Computed values

r2SCAN meta-GGA predicts that K migration by the vacancy mechanism in Ti2N (P42/mnm) (on Ti's site, paired with a vacancy of Ti) has a transition-state potassium magnetic moment of 0 Bohr magnetons, a defect relaxation volume in the saddle-point configuration of 7.6 Å³, a minimum K-N distance at the transition state of 2.33 Å and a minimum K-Ti distance at the transition state of 2.69 Å.

r2SCAN meta-GGA predicts that K on V's site in V2AlC (P63/mmc) has an atomic magnetic moment of potassium of 0.02 Bohr magnetons, a trace of the relaxation volume tensor of 17.7 Å³, a minimum K-C distance of 2.46 Å, a minimum K-Al distance of 2.67 Å and a minimum K-V distance of 3.00 Å.